DFT results

When a Hf atom (bonded to 6 O at 1.94 to 2.70 Å; 2.3 Å from the defect's centre; 1.4 Å into the amorphous HfO2 from the SiO2/HfO2 interface nearest the channel's upper face) at an O vacancy (charge +2; 0.6 Å into the amorphous SiO2 from the SiO2/HfO2 interface nearest the channel's upper face) in a stack of (110) silicon with HfO₂ over an interlayer of SiO₂ is calculated with HSE06 ΔSCF (remark: atoms' shifts narrowly missed their lab check; one small model of the interface; includes a wider rearrangement of the stack; a final state kept from drawing electrons into an empty level; the frozen core made Hf's shifts 21% too large in test molecules), the core-level shift (CLS) of Hf 4f from its mean binding energy inside the pristine (defect-free) amorphous HfO₂ is 1.09 eV.
When Vac_{Ga}-Hf_{Ga} in β-gallia (charge -2, on the Ga site with 4 O at 1.84 to 1.87 Å, atom: Hf with 6 O at 2.04 to 2.08 Å, part of the defect) is calculated with r2SCAN ΔSCF (remark: such values missed their lab check, which had only other elements; the frozen core may make Hf's shifts 10 to 20% too large), the Hf 4f core-level binding energy shift relative to substitutional Hf on the Ga site in charge state +1 is -1.72 eV, the initial-state contribution to the Hf 4f core-level shift relative to substitutional Hf on the Ga site in charge state +1 is -1.74 eV and the final-state screening term in ΔE_B(Hf 4f) relative to Hf_Ga(q = +1) is 0.02 eV.